First-principles data

formula; case; functional; remark; result
N at the coincidence boundary between Cu (001) and TiN (001); solute coverage 1 atom per 0.83 nm², 13:9 coincidence cell, 33.7° rotation, TiN strained 1.5% and 1.5%; RPBE; "not checked against measurements; an idealized interface, with no sites tried inside the TiN"; solute binding energy at the most stable site relative to an interstitial site in bulk Cu, negative if bound -1.55 eV
B at the coincidence interface of Cu(111) with N-terminated WC-type TaN(0001); substituting on the most compressed Cu site, one solute atom per 0.66 nm², matched at 4:3 surface cells, rotated by 30°, TaN strained by -0.6% and -0.6%; r²SCAN; "not checked against measurements; an idealized interface, with no sites tried inside the TaN"; segregation energy with respect to the interstitial solute in bulk Cu (negative if bound) -1.49 eV